Zr10Ir9AuGe2Sb8 [Cm] | r²SCAN+rVV10 | bulk modulus 163 GPa
Al2Si5C5N2 [R3m] | r²SCAN+rVV10 | bulk modulus 223 GPa
W2Mn3Os [P63/mmc] | r²SCAN | bulk modulus 217 GPa
ZrNb8 [I4/mmm] | r²SCAN | bulk modulus 156 GPa